PET-OMat-S (machine-learned potential) run on Ga2STe2 (space group Cc) finished: shear modulus (Hill average) = 16.27 GPa, Young's modulus (Hill average) = 38.89 GPa, Poisson's ratio (Hill average) = 0.195, longitudinal speed of sound in a polycrystal = 3.030 km/s, transverse speed of sound in a polycrystal = 1.865 km/s, elastic Debye temperature = 196.6 K
MACE-MPA-0 (machine-learned potential) run on SrPtO3 (space group Cmcm) finished: shear modulus (Hill average) = 58.20 GPa, Young's modulus (Hill average) = 151.7 GPa, Poisson's ratio (Hill average) = 0.303, longitudinal speed of sound in a polycrystal = 4.911 km/s, transverse speed of sound in a polycrystal = 2.609 km/s, elastic Debye temperature = 370.6 K